Simulation summary

Calculations on Mg2SeBr2 [R-3m] (at 300 K) with r2SCAN+rVV10 yield a lattice thermal conductivity within one 100 nm grain (a) of 3.9 W/(m K), a lattice thermal conductivity within one 100 nm grain (b) of 3.9 W/(m K) and a lattice thermal conductivity within one 100 nm grain (c) of 0.50 W/(m K).
With r2SCAN+rVV10, we obtain for SrAs [P-62m] (at 300 K) a cubic forces at classical thermal displacements percent of harmonic of 21, a four phonon percent of heat carrying phonons scattering of 7 and a tunnelling percent of conductivity of 5.
Calculations on BaCa₂MgSi₂O₈ [P3̄, trigonal] with r²SCAN yield a Frohlich coupling (hole) of 9.4 and a Frohlich coupling (electron) of 2.5.
With HSE06+SOC, we obtain for hole transport in RbNaLi₆Si₂O₈ [C2/m, monoclinic] (remark: The holes are so heavy that they may hop rather than move in bands, which the calculation assumes) a Seebeck coefficient at 600 K (doping 1e+18 per cm³) of 778 μV/K, a Seebeck coefficient at 600 K (doping 1e+19 per cm³) of 580 μV/K, a Seebeck coefficient at 600 K (doping 1e+20 per cm³) of 381 μV/K and a Seebeck coefficient at 600 K (doping 1e+21 per cm³) of 183 μV/K.